Calculated properties

Task: estimate the r2SCAN+rVV10 result for the clean Ir(111) surface after uptake of 1.3 N atoms/nm² (0.76 nm² slab cell) (remark: this method missed its lab check on level shifts).
Answer: work function 5.67 eV and change in work function from the unmodified surface 0.02 eV

Task: estimate the ωB97M-V/SMD//B3LYP-D4 with no outer waters and a literature proton hydration energy result for the aqueous half-reaction [VO2(H2O)4]⁺ + e⁻ ⇌ [VO(OH)2(H2O)2] + H2O (remark: this method missed its lab check; the method's mean absolute error on like measurements is 0.49 V).
Answer: standard reduction potential vs SHE 1.16 V

Q: What does DFT (r2SCAN) give for a Zn atom (bonded to 4 O; 3.87 Å from the defect) at an O vacancy holding one H (charge -1; as H on metal; the missing O was bonded to 4 In; nearest metals In at 1.9 Å, In at 2.1 Å, In at 2.3 Å, In at 2.6 Å and Zn at 3.1 Å) in amorphous ternary oxide containing indium and zinc in a mole ratio of 1 to 1 (remark: such values missed their lab check; a learned potential made the glass; it may ionize in a larger cell; metals trap two of the electrons, and in HSE06 such forms are almost never as stable as charge +1)?
A: The quadrupole coupling C_Q of ⁶⁷Zn is 26.3 MHz and the field-gradient asymmetry η is 0.70.

Q: What does DFT (PBEsol) give for Ta segregant at the Σ3 (111)[1-10] STGB in bcc Mo (A = 0.69 nm² per solute) (remark: only its sign in r2SCAN was checked against measurements)?
A: The Rice-Wang change in the work of separation per solute atom (negative if embrittling) (solute at its most stable site on either fracture surface) is -0.09 eV.

Q: What does rev-vdW-DF2 give for MoO2Cl2_ads → MoOCl2_ads + O_ads on silicon-terminated tetragonal MoSi2(112) (remark: this method puts whole depositions too far uphill)?
A: The reaction energy (each species adsorbed separately) is -0.43 eV.

Q: What does DFT (r2SCAN) give for a Pt dopant on a Hf site (PtHf) in ordered Hf0.5Zr0.5O2 (Pc, monoclinic) (polar orthorhombic phase, Hf and Zr in alternate (001) planes, charge -2, atom: O with 2 Zr at 2.06 to 2.10 Å and 1 Hf at 2.14 Å, 2.9 Å from the defect)?
A: The Bader charge of O (ground state) is -1.27 e and the change in the Bader charge of O (from the perfect crystal) is 0.07 e.

Q: What does r2SCAN-D4//ωB97X-D3(BJ) give for the gas-phase dissociative electron attachment e⁻ + GeH2Ph → GeH2⁻ + Ph (remark: not checked against measurements)?
A: The thermochemical threshold energy at 0 K is 1.38 eV.

Q: What does r2SCAN ΔSCF on r2SCAN+rVV10 geometries give for a surface Al atom (bonded to 4 O, and to O of the adsorbate; 3.2 Å below the adsorbate-free surface's top heavy atom; one of 2 alike) beside reacted MeCHO (bonded to the surface, from which H2O came loose) on amorphous Al2O3 with 7.2 OH per nm² (coverage 0.90 per nm²) (remark: one small patch, and a learned potential made the glass; the surface is metastable, as it has a lower form; its calibration, in a metal, may not carry over; other products may be lower)?
A: The core-level Al 2p3/2 binding energy (from the vacuum level of the adsorbate-free surface, calibrated to one measured line) is 79.72 eV.